Rb₃Li₂GaF₉ [P3̄m1] by r2SCAN -> mean net atomic charge of Rb from Bader analysis 0.90 e, mean net atomic charge of Li from Bader analysis 0.93 e, mean net atomic charge of Ga from Bader analysis 2.18 e, mean net atomic charge of F from Bader analysis -0.75 e
Sc₃RhZn₃Ge₂ [P6̄2m] by r2SCAN -> mean net atomic charge of Sc from Bader analysis 1.56 e, mean net atomic charge of Rh from Bader analysis -1.44 e, mean net atomic charge of Zn from Bader analysis -0.05 e, mean net atomic charge of Ge from Bader analysis -1.53 e
La₂Pd₃GaAl₄ [P4̄m2] by r2SCAN -> mean net atomic charge of La from Bader analysis 1.53 e, mean net atomic charge of Pd from Bader analysis -2.34 e, mean net atomic charge of Ga from Bader analysis -1.20 e, mean net atomic charge of Al from Bader analysis 1.29 e
Y₂AuSi [Amm2] by r2SCAN -> mean net atomic charge of Y from Bader analysis 1.72 e, mean net atomic charge of Au from Bader analysis -1.91 e, mean net atomic charge of Si from Bader analysis -1.54 e
Sr2Zn4Ga [P21/m] by r2SCAN -> mean net atomic charge of Sr from Bader analysis 1.32 e, mean net atomic charge of Zn from Bader analysis -0.48 e, mean net atomic charge of Ga from Bader analysis -0.73 e
La₆Pd₅Pt [Immm] by r2SCAN -> mean net atomic charge of La from Bader analysis 1.41 e, mean net atomic charge of Pd from Bader analysis -1.35 e, mean net atomic charge of Pt from Bader analysis -1.73 e
In₃Ga₈ [Immm] by r2SCAN -> mean net atomic charge of In from Bader analysis 0.32 e, mean net atomic charge of Ga from Bader analysis -0.12 e
SnIr₂Te₆ [C2/m] by r2SCAN+rVV10 -> mean net atomic charge of Sn from Bader analysis 0.70 e, mean net atomic charge of Ir from Bader analysis -0.39 e, mean net atomic charge of Te from Bader analysis 0.01 e
K3VO2(SO4)2 [P21] by r2SCAN -> mean net atomic charge of K from Bader analysis 0.90 e, mean net atomic charge of V from Bader analysis 2.24 e, mean net atomic charge of S from Bader analysis 4.04 e, mean net atomic charge of O from Bader analysis -1.30 e
Ho2Si4CN6 [P21/c] by r2SCAN -> mean net atomic charge of Ho from Bader analysis 2.09 e, mean net atomic charge of Si from Bader analysis 3.11 e, mean net atomic charge of C from Bader analysis -2.95 e, mean net atomic charge of N from Bader analysis -2.28 e
Pd₂InTe₃ [P3̄m1] by r2SCAN+rVV10 -> mean net atomic charge of Pd from Bader analysis -0.28 e, mean net atomic charge of In from Bader analysis 0.64 e, mean net atomic charge of Te from Bader analysis -0.03 e
hexagonal gadolinium indate by r2SCAN -> mean net atomic charge of Gd from Bader analysis 2.18 e, mean net atomic charge of In from Bader analysis 1.89 e, mean net atomic charge of O from Bader analysis -1.36 e
TlAuHfTe3 [P21/m] by r2SCAN+rVV10 -> mean net atomic charge of Tl from Bader analysis 0.50 e, mean net atomic charge of Au from Bader analysis -0.37 e, mean net atomic charge of Hf from Bader analysis 1.83 e, mean net atomic charge of Te from Bader analysis -0.66 e
Ir₂TiSi [Cmcm] by r2SCAN -> mean net atomic charge of Ir from Bader analysis -1.29 e, mean net atomic charge of Ti from Bader analysis 1.58 e, mean net atomic charge of Si from Bader analysis 1.01 e
Pd₅Pt₆Zn [Immm] by r2SCAN -> mean net atomic charge of Pd from Bader analysis 0.10 e, mean net atomic charge of Pt from Bader analysis -0.21 e, mean net atomic charge of Zn from Bader analysis 0.75 e
Hf₂ZrN₄ [Cmcm] by r2SCAN -> mean net atomic charge of Hf from Bader analysis 2.40 e, mean net atomic charge of Zr from Bader analysis 2.35 e, mean net atomic charge of N from Bader analysis -1.79 e